Calculations on an O vacancy near the interface of amorphous Al2O3 on β-Ga2O3(-201) (5.4 Å into the amorphous Al2O3 from interface 2, at a site bonded to 3 Al) with HISS (remark: one site in one model; shallow levels aren't counted; a lower structure may be missing) yield a stable charge with the Fermi level at the VBM of β-Ga2O3 of 2 e and a stable charge with the Fermi level at the CBM of β-Ga2O3 of 0.00 e.